Compound & System & Method & Remark & Bader charge of the attacked W [e] & Bader charge of the leaving O [e] & Bader charge of the molecule's O [e] & Bader charge of the transferred H [e] \\
\hline
WO3 glass & reaction W-O + H2O → W-OH + H-O of one molecule with one W-O bond, at one 2.06 Å bond picked for a low transition state, with the attacked W bonded to 6 O, and the leaving O to 2 W at an angle of 105° to the bond, in the product & r²SCAN+rVV10 & a learned potential made the glass; other bonds change too; its cells are open ones, with large voids; the molecule falls apart with no barrier & 3.00 & -1.09 & -1.20 & 0.69 \\